Simulation summary

rev-vdW-DF2 gives the band of the bend of CH bonded to two C and Hf (the 7th highest in wavenumber of 8 such; one mode per cell) at the reacting site after the step O-H* + Hf(MeCp)2Me(OMe) → O-Hf(MeCp)2(OMe)* + CH4 on hydroxylated α-Al2O3(0001) surface with 15.3 bridging OH groups per nm² (1.4 nm² supercell) (remark: such values missed their lab check in r2SCAN+rVV10; the product may have lower forms) a harmonic vibrational frequency of 806 cm-1.
PBEsol gives the band of the antisymmetric C-H stretch of CH3 bonded to Si (the lower in wavenumber of 2 such; 2 modes per cell) at the reacting site after the step SiMe3(NMe2) → SiMe3* + NMe2* on bare AlN(10-10) (0.9 nm² supercell) (remark: the product may have lower forms) an intensity-weighted mean harmonic frequency of 3019 cm-1.
r2SCAN+rVV10 predicts that the band of the scissor of NH2 bonded to Si (one mode per cell) at the reacting site after the step N-MoCl4* + NH3 → N-MoCl3(NH2)* + HCl (earlier: MoCl5 binds at N-H and loses Cl as HCl; one surface proton had also moved) on β-Si3N4(0001) with 6.0 NH2 and 6.0 NH per nm² (1.5 nm² cell) (remark: such values missed their lab check in r2SCAN+rVV10; the product may have lower forms) has a harmonic vibrational frequency of 1536 cm-1 and a harmonic vibrational frequency upon H-to-D isotopic substitution of 1145 cm-1.
PBEsol gives the band of the Ge-C stretch of CH3 bonded to Ge (mixed with the motion of the slab's own bonds; one mode per cell) at the reacting site after the step SiH3CH3(g) → SiH3* + CH3* (at the two atoms of one dimer (bare Ge and bare Ge)) on (2×1) Si(001) with H termination everywhere else (2.4 nm² supercell) (remark: the product may have lower forms) a harmonic vibrational frequency of 562 cm-1.
PBEsol predicts that the band of the Si-O stretch of OH bonded to Si (mixed with the bend of OH bonded to Si; the higher in wavenumber of 2 such; one mode per cell) at the reacting site before the step O-H* + O-SiH3* → (O)2SiH2* + H2 (earlier: SiH3(NiPr2) binds at O-H and loses NiPr2 as HNiPr2) on amorphous SiO2 surface with 4.1 OH groups per nm² (1.5 nm² supercell) (remark: such values missed their lab check in r2SCAN+rVV10; one small patch, and a learned potential made the glass) has a harmonic vibrational frequency of 980 cm-1.
PBEsol predicts that the band of the O-H stretch of OH bonded to Hf (one mode per cell) at the reacting site before the step O-H* + HfBr4 → O-HfBr3* + HBr on hydroxylated monoclinic HfO2(-111), with 2.3 terminal OH and 2.3 bridging OH per nm² (1.3 nm² cell) (remark: such values missed their lab check in r2SCAN+rVV10) has a harmonic vibrational frequency of 3704 cm-1.
ωB97X-D3(BJ) gives gaseous NFBr2 (name: dibromofluoroamine) a harmonic vibrational wavenumber (mode 1 of 6, in increasing order) of 181 cm-1, a harmonic vibrational wavenumber (mode 2 of 6, in increasing order) of 300 cm-1, a harmonic vibrational wavenumber (mode 3 of 6, in increasing order) of 364 cm-1, a harmonic vibrational wavenumber (mode 4 of 6, in increasing order) of 567 cm-1, a harmonic vibrational wavenumber (mode 5 of 6, in increasing order) of 725 cm-1 and a harmonic vibrational wavenumber (mode 6 of 6, in increasing order) of 932 cm-1.
HSE06 at r2SCAN's lattice predicts that a H–F defect pair (H_i–F_i) in IGZO (P2/m) (Ga and Zn ordered in rows, charge 0, C1 symmetry, local vibrational mode: the highest of 6, mainly a stretch of O-H) has a harmonic frequency calculated in the 84-atom host supercell with one k-point of 3706 cm-1.